First-principles data

When a neutral In vacancy in Zr2InN (space group P63/mmc) is calculated with DFT-r2SCAN, the change in net spin moment caused by a single vacancy is 1.35 μB.
When a neutral selenium monovacancy in pyrite-type MgSe2 is calculated with DFT-HSE06, the change in net spin moment caused by a single vacancy is 0.00 μB.
We ran DFT-r2SCAN on a neutral Se vacancy in Ag2BeSiSe4 (space group I-4) and found that its change in net spin moment caused by a single vacancy is 0.00 μB.
We ran DFT (LDA) on a neutral scandium monovacancy in Sc2PdAl8 (space group P4/mmm) and found that its change in net spin moment caused by a single vacancy is 0.00 μB.
We ran DFT-r2SCAN on a neutral Ti vacancy in Ti3SnO8 (space group P2) and found that its change in net spin moment caused by a single vacancy is 2 μB.
We ran DFT-r2SCAN on a neutral carbon monovacancy in Ti2Ta2NbC5 (space group R3m) and found that its change in net spin moment caused by a single vacancy is 0.00 μB.
When a neutral tellurium monovacancy in Y3SnTe2 (space group C2/c) is calculated with r2SCAN+rVV10, the change in net spin moment caused by a single vacancy is 0.00 μB.
When a neutral oxygen monovacancy in Sr3In2(PO4)4 (space group P21/c) is calculated with DFT-HSE06, the change in net spin moment caused by a single vacancy is 0.00 μB.
When a neutral oxygen monovacancy in ZnNiAs2O7 (space group P21/c) is calculated with r2SCAN+U, the change in net spin moment caused by a single vacancy is 0.00 μB.
We ran DFT-r2SCAN on a neutral zirconium monovacancy in ZrTe4 (space group P4/mcc) and found that its change in net spin moment caused by a single vacancy is 0.00 μB.
When a neutral cadmium monovacancy in Sr2CdAs2 (space group Cmc21) is calculated with DFT-r2SCAN, the change in net spin moment caused by a single vacancy is 0.00 μB.
When a neutral O vacancy in SrFe2O(PO4)2 (space group Pnma) is calculated with r2SCAN+U, the change in net spin moment caused by a single vacancy is 0.00 μB.
When a neutral oxygen monovacancy in Ca3Al2O6 (space group I4/mmm) is calculated with DFT-HSE06, the change in net spin moment caused by a single vacancy is 0.00 μB.
We ran DFT-r2SCAN on a neutral oxygen monovacancy in Ba2IrO6 (space group Fm-3m) and found that its change in net spin moment caused by a single vacancy is 3.24 μB.
When a neutral oxygen monovacancy in BaCd2V2O8 (space group P-3) is calculated with r2SCAN+U, the change in net spin moment caused by a single vacancy is 0.00 μB.
We ran r2SCAN+U on a neutral iron monovacancy in hematite (Fe2O3) and found that its change in net spin moment caused by a single vacancy is 2 μB.